Simulation summary

With RPBE//rev-vdW-DF2, we obtain for the loss of one H atom from adsorbed CH3CH(CH2)CH3 to the Al/Ru-terminated RuAl(110) surface, leaving CH3C(CH2)CH3* and H* (remark: not checked against measurements) a reaction energy for separately adsorbed reactants and products of -0.34 eV.

Calculations on the reaction SiHI2* → SiHI* + I* on Ru/Si-terminated CsCl-type RuSi(110) precovered with 14.4 Si per nm² (periodic surface cell of 0.97 square nanometres) with r2SCAN+rVV10//rev-vdW-DF2 (remark: not checked against measurements; the surface itself rearranges) yield a reaction energy for separately adsorbed reactants and products of -0.30 eV.

With rev-vdW-DF2, we obtain for SiHCl3(a) → SiHCl2(a) + Cl(a) on Si-terminated CoSi2(111) predosed to a coverage of 5.4 Co atoms/nm² (periodic surface cell of 1.12 square nanometres) (remark: not checked against measurements; it may split as it lands) a reaction energy for separately adsorbed reactants and products of -1.59 eV.

Calculations on H abstraction from CH3CH2OH* to give CH3CHOH* and H* on Mo(110) bearing 1.7 PhEt per nm² (1.75 nm² cell, PhEt: ethylbenzene) with rev-vdW-DF2 (remark: not checked against measurements; the search may have missed a lower arrangement of the layer) yield a reaction energy for separately adsorbed reactants and products of -0.43 eV.

With r2SCAN+rVV10//rev-vdW-DF2, we obtain for the reaction HI* + O* → OH* + I* on Al/Cu-terminated η2-CuAl(001) (axes b < c < a) (remark: not checked against measurements) a reaction energy for separately adsorbed reactants and products of -1.85 eV.

Calculations on the loss of one H atom from adsorbed SiH2I2 to the Si/Ti-terminated Ti5Si3(0001) surface, leaving SiHI2* and H* with rev-vdW-DF2 (remark: not checked against measurements; the program warned about an electronic state; an adsorbate has partly split) yield a reaction energy for separately adsorbed reactants and products of -1.29 eV.

Calculations on Ta(NH3)I5* isomerization to Ta(NH2)(HI)I4* on ε-TaN(10-11) (N termination) with optB88-vdW//rev-vdW-DF2 (remark: this method puts whole depositions too far uphill) yield a reaction energy for separately adsorbed reactants and products of 1.36 eV.

With r2SCAN+rVV10//rev-vdW-DF2, we obtain for acac dissociation from adsorbed Al(acac)(CH3)2 to Al(CH3)2* + acac* on Rh(100) (acac: acetylacetonate) (remark: this method puts whole depositions too far uphill) a reaction energy for separately adsorbed reactants and products of 0.62 eV.

With RPBE//rev-vdW-DF2, we obtain for the reaction SiCl* + H* → HCl* + Si* on Si-terminated tetragonal MoSi2(112) precovered with 14.5 O per nm² (periodic surface cell of 1.24 square nanometres) (remark: not checked against measurements; the surface itself rearranges; the layer rearranges into a higher form than its reference, and a lower one may exist; the layer has a lower arrangement that the search missed; may include a further rebuilding of the surface) a reaction energy for separately adsorbed reactants and products of 1.40 eV.

With r2SCAN+rVV10//rev-vdW-DF2, we obtain for CH3CH(CH3)NCHCH(ads) → CH3CH(CH3)N(ads) + C2H2(ads) on Ni2Al3(10-11) with Al termination (remark: not checked against measurements) a reaction energy for separately adsorbed reactants and products of -0.64 eV.

With r2SCAN+rVV10, we obtain for the ligand transfer F* + SiHCl(CH3)2 → Cl* + SiHF(CH3)2, which hands Cl to a top Li atom (originally bonded to 5 F) on (100) LiF (in-plane supercell area: 1.18 nm2) (remark: not checked against measurements; the product has a lower form) an energy of the separated products relative to the separated reactants of 1.59 eV and a desorption energy (E_des) of the gas-phase product of 1.11 eV.

Calculations on AlH(CH3)2* → AlH(CH3)* + CH3* on CH2CHCH2-precovered (3.0 nm⁻²) Al/Rh-terminated RhAl(110) (periodic surface cell of 1.01 square nanometres) with RPBE//rev-vdW-DF2 (remark: this method puts whole depositions too far uphill) yield a reaction energy for separately adsorbed reactants and products of -0.05 eV.